Calculated properties

| compound | space group | case | theory | result |
|---|---|---|---|---|
| TiGeO4 | Cmmm | - | G₀W₀@r²SCAN | theoretical lowest direct QP bandgap (G0W0, before subtracting the exciton binding energy) 3.21 eV |
| Ag2SiSe3 | P21/c | - | DFT-r2SCAN | theoretical band-gap energy 1.14 eV |
| ordered chalcopyrite ZnSnP2 | - | - | DD-r²SCANH with spin-orbit coupling | difference between the lowest direct and fundamental band gaps (E_dir − Eg) in DD-r2SCANH 0.00 eV |
| Bi2OSe2 | P4/nmm, tetragonal | temperature: 900, bands: hse06, carriers: holes, doping: 19 | AMSET without the carriers' screening of phonons (r²SCAN's bands fitted to HSE06's, with spin-orbit coupling) | AMSET hole drift mobility at T = 900 K 34 cm²/(V s); μh (AMSET, 900 K, second-best axis) 51 cm²/(V s); ratio of POP to total scattering rate for holes in the pristine crystal at T = 900 K 93 %; Fröhlich scattering rate for holes in the pristine material at 900 K 193.7 per ps; AMSET carrier mobility at a p-type doping level of 10¹⁹ cm⁻³ and T = 900 K 33 cm²/(V s); p-type conductivity at p = 10¹⁹ cm⁻³ and 900 K (AMSET) 105 S/cm |
| orthorhombic Y2TiO5 | Pnma, orthorhombic | - | DFT-HSE06 | κL along the highest-κL direction (BTE, HSE06, 300 K) 9.77 W/(m·K) |
| HfPtSi | Pnma, orthorhombic | (101)-oriented surface | DFT-r2SCAN | surface formation energy 2.29 J m-2 |
| Cu3Au-type MnZn3 | - | (110)-oriented surface | DFT-r2SCAN | vacuum work function 4.35 eV |
| Cu3NbO4 | I-42m, tetragonal | - | DFT-r2SCAN | average volume per atom 12.3 Å^3/atom |